First-principles data

HSE06 on r2SCAN geometries predicts that an O atom (bonded to 1 In, 1 Ga and 1 Zn at 1.82 to 2.05 Å) in InGaZnO4 in a low-density amorphous state at 5.53 g/cm³ (pristine structure from quench run 4) (remark: such values missed their lab check; a learned potential made the glass) has a C_Q(¹⁷O) of 4.15 MHz.